Simulation summary

c-BAs, zinc on the boron site, most favourable atomic arrangement for each defect charge
functional: DFT-r2SCAN
remark: not checked against measurements
isotropic elastic dipole in charge state -1 with the Fermi level at the VBM (positive for lattice expansion): 12.4 eV

fluorinated wurtzite ZnO(10-10), with 11.9 F per nm², O atom (bonded to C, and to Zn of the surface; accepting an H bond from O) of intact adsorbed hexafluoroacetylacetone (enol), coverage 0.75 per nm²
functional: r2SCAN on r2SCAN+rVV10 geometries
remark: the surface is metastable, as it has a lower form; at best metastable, as a reacted form is lower; a bond of the surface opens
ground-state Bader charge of O: -1.20 e